First-principles data

| Compound | Symmetry | System | Method | Remark | Result | measured |
|---|---|---|---|---|---|---|
| ScFeAl2O6 | P-3m1 | - | DFT (PBE) | not the ground state; doubtful: it includes the strain energy of another functional's geometry | E<sub>f</sub> -2.63 eV/atom | - |
| Hg<sub>2</sub>SSe | No. 115 | - | SevenNet-0 (machine-learned potential) | - | volume per atom 28.9 Å3/atom | - |
| Zn5Se2Te3 | C2/m | - | DFT (PBE) | - | density of states N(E) averaged over approximately E<sub>F</sub> ± 0.2 eV 0.401 states/eV per atom | - |
| InGaSb<sub>2</sub> | No. 156 | - | DFT (PBE) | - | bulk modulus K 40 GPa | - |
| PbTe (lead monotelluride) | No. 194 | - | DFT (PBEsol) | - | mass per unit volume 6.699 g/cm³; mean nearest-neighbor separation 3.137 Å; lattice parameter along the a axis 5.433 Å; lattice parameter c 6.492 Å; minimum distance from Pb to any other atom 3.137 Å | PbTe (cubic, Fm-3m): density = 8242 kg/m³, or 8.242 g/cm³ (300 K) |
| SrBi<sub>2</sub>TiO<sub>6</sub> | No. 155 | - | SevenNet-l3i5 (machine-learned potential) | - | E<sub>f</sub> -1.90 eV/atom | - |
| Fe<sub>5</sub>Ni | No. 164 | - | MACE-MPA-0 (machine-learned potential) | - | lowest Γ-point phonon frequency excluding acoustic modes (imaginary reported as negative) 44.40 1/cm | - |
| IrAgCu<sub>2</sub> | No. 10 | - | PET-OMat-S (machine-learned potential) | without LO-TO splitting | highest optical phonon frequency at Γ 235 1/cm | - |
| YSc2GaN4 | Cm | - | DFT (PBEsol) | - | harmonic mean of the directional hole effective masses 0.616 mₑ | - |
| CuGaTi<sub>2</sub>O<sub>6</sub> | No. 146 | +1.6% strain along [1-100], no Poisson relaxation | DFT (PBE) | - | calculated band gap 0.93 eV | - |
| GeC<sub>5</sub> | No. 156 | (0001)-plane biaxial strain: +2.4% | DFT (LDA) | - | volume per atom 7.7 Å3/atom | - |
| In<sub>7</sub>Ga | No. 65 | -0.75% axial strain in the [100] direction | DFT (PBE) | doubtful | strain energy E<sub>s</sub> 0.178 meV per atom | - |